Simulation summary

Task: estimate the r2SCAN meta-GGA result for a (001) slab of HfPt5Zn in P4/mmm, tetragonal.
Answer: work function Φ 4.35 eV

Task: estimate the r2SCAN meta-GGA result for the (40-1) surface of Pt3Ga2Si4 in C2/m.
Answer: work function Φ 4.87 eV